According to r2SCAN+rVV10, AlN(10-10), with one F on each top Al and one H on each top N, after adsorbing 2.2 HF per nm² (0.93 nm² cell) (remark: a rebuilt layer, which a real surface needn't reach; from a provisional projection) has an arithmetic mean of the H-N ICOHP over added H atoms bonded to 1 N of -8.73 eV and an ICOBI_avg (H–N) for added H with 1 H–N bonds of 0.85.